First-principles data

* gaseous SnH2(NH2)2, name: diamidodihydridotin: ωB97M-V//ωB97X-D3(BJ) (remark: the ion is at best metastable) tin 5p content of the orbital containing the added electron in the relaxed negative ion 41 %, nitrogen 2p content of the orbital containing the added electron in the relaxed negative ion 20 %, tin 5s content of the orbital containing the added electron in the relaxed negative ion 16 %, hydrogen 1s content of the orbital containing the added electron in the relaxed negative ion 16 %, added-electron orbital character not attributable to occupied free-atom shells (geometry-optimized anion) 6 %, root-mean-square (RMS) radius of the orbital occupied by the extra electron in the geometry-optimized anion 2.3 angstrom
* gaseous SnMe3(SMe), name: (methanethiolato)trimethyltin: ωB97M-V//ωB97X-D3(BJ) (remark: the ion is at best metastable) tin 5p content of the orbital containing the added electron in the relaxed negative ion 34 %, sulfur 3p content of the orbital containing the added electron in the relaxed negative ion 22 %, tin 5s content of the orbital containing the added electron in the relaxed negative ion 19 %, carbon 2p content of the orbital containing the added electron in the relaxed negative ion 12 %, hydrogen 1s content of the orbital containing the added electron in the relaxed negative ion 4 %, carbon 2s content of the orbital containing the added electron in the relaxed negative ion 4 %
* gaseous SnMeI2, name: diiodo(methyl)tin: ωB97M-V//ωB97X-D3(BJ) tin 5p content of the orbital containing the added electron in the relaxed negative ion 32 %, iodine 5p content of the orbital containing the added electron in the relaxed negative ion 28 %, tin 5s content of the orbital containing the added electron in the relaxed negative ion 22 %, carbon 2p content of the orbital containing the added electron in the relaxed negative ion 12 %, root-mean-square (RMS) radius of the orbital occupied by the extra electron in the geometry-optimized anion 2.4 angstrom
* gaseous SnH2(iPr), name: dihydrido(isopropyl)tin: ωB97M-V//ωB97X-D3(BJ) tin 5p content of the orbital containing the added electron in the relaxed negative ion 62 %, tin 5s content of the orbital containing the added electron in the relaxed negative ion 19 %, hydrogen 1s content of the orbital containing the added electron in the relaxed negative ion 9 %, carbon 2p content of the orbital containing the added electron in the relaxed negative ion 9 %, root-mean-square (RMS) radius of the orbital occupied by the extra electron in the geometry-optimized anion 2.0 angstrom